Calculated properties

According to transition-state theory on rev-vdW-DF2//r2SCAN+rVV10 (no better than guessing on published processes), the initial uptake of MoCl5 after the inhibitor (dimethylamino)trimethylsilane (100 Pa; a full layer wherever it stays) on clean W(110) vs. a-Si<sub>3</sub>N<sub>4</sub> bearing 4.3 NH<sub>2</sub>/nm² and 4.3 NH/nm² (partial pressure of the precursor: 10 Pa) (remark: this method missed its lab check on sticking probabilities; first steps on ideal surfaces, not a film's selectivity; one patch of a glass that a learned potential made; the limits are for a further step that takes 1 s or no time; the slab has a lower form; this approach missed its lab check on selectivity; uptake on Si3N4 may be too high; uptake on W(110) may be too high) has a lower bound on the orders of magnitude by which uptake is faster on W(110) than on Si<sub>3</sub>N<sub>4</sub> at 550 °C of 0.4 and a maximum log10 ratio of uptake rates, W(110) over Si<sub>3</sub>N<sub>4</sub>, at 550 °C (upper bound) of 1.4.